First-principles data

- alpha-aluminum oxide, Cr on the Al site, q = -1, S = 2, approximate C1 symmetry: PBEsol on HSE06 geometries net spin on all the Al atoms 0.06 electrons, net spin on all the Cr atoms 3.55 electrons, net spin on all the O atoms 0.40 electrons
- w-aluminum nitride, B on the Al site neighboring a N vacancy, +2 charge state, S = 1/2, symmetry close to Cs: PBEsol on HSE06 geometries net spin on all the Al atoms 0.67 electrons, net spin on all the B atoms 0.04 electrons, net spin on all the N atoms 0.29 electrons